Computed values

We ran transition-state theory on rev-vdW-DF2//r²SCAN+rVV10 (no better than guessing on published processes) on the initial uptake of WCl5 after the inhibitor acetic acid (100 Pa; a full layer wherever it stays) on clean W(110) vs. a-Si3N4 bearing 4.3 NH2/nm² and 4.3 NH/nm² (precursor at 10 Pa) (remark: this method missed its lab check on sticking probabilities; first steps on ideal surfaces, not a film's selectivity; one patch of a glass that a learned potential made; the limits are for a further step that takes 1 s or no time; the slab has a lower form; this approach missed its lab check on selectivity; uptake on Si3N4 may be too low; uptake on W(110) may be too low) and found that its lower limit of log10 of the uptake rate on W(110) over that on Si3N4 (250 °C) is -28.0, its lower limit of log10 of the uptake rate on W(110) over that on Si3N4 (400 °C) is -21.8, its upper limit of log10 of the uptake rate on W(110) over that on Si3N4 (250 °C) is -21.9 and its upper limit of log10 of the uptake rate on W(110) over that on Si3N4 (400 °C) is -16.7.